Simulation summary

Crystal	Space group	System	Functional	Remark	ω_max(Γ) [cm^-1]	experimental value
Mg6SeTe5	No. 146	+3% biaxial strain in the (10-10) plane, other dimensions held	PBEsol	without LO-TO splitting	255	-
Hf2TaNbGe2	Immm	+4.5% shear strain between [001] and [010]	r²SCAN	without LO-TO splitting	282	-
SrMgS2O8	P-3m1	-	MACE-MPA-0 (machine-learned potential)	without LO-TO splitting	1126	-
SrMgAu2Sn	No. 119	-	HSE06	without LO-TO splitting	216	-
AlGaNP	No. 1	-	PET-MAD-S 1.6 (machine-learned potential)	without LO-TO splitting	685	-
LiZnAsO4	I-4	on the lattice of LiZnPO4	AM05	without LO-TO splitting	776	-
Ti6Al2O	P-3m1	-	r²SCAN	without LO-TO splitting	482	-
AgAlSTe	I212121	-	r²SCAN	without LO-TO splitting	415	-
HfPd3Au2	No. 65	-	HSE12	without LO-TO splitting	174	-
ordered Ba0.25Sr0.75S	No. 123	-	LDA	without LO-TO splitting	258	-
Sn3Se2I2	No. 12	on the lattice of Sn3S2I2	r2SCAN+rVV10	without LO-TO splitting	165	-
Li2Na2ZrS3Se	No. 1	-	PET-OMat-S (machine-learned potential)	without LO-TO splitting	379	-
Ca2Rh2Zn	No. 71	-	r²SCAN	without LO-TO splitting	230	-
BaCoNiSb2	No. 119	-	SevenNet-0 (machine-learned potential)	without LO-TO splitting	176	-
TaHfWMo	No. 216	-	PBEsol	without LO-TO splitting	198	-
beta-GaS	P63/mmc	+2.4% shear strain between [1-100] and [0001]	HSE06+D3	without LO-TO splitting	369	unstrained GaS (β, P63/mmc): highest zone-centre phonon 360.7 cm⁻¹ (298 K, A1g mode, Raman)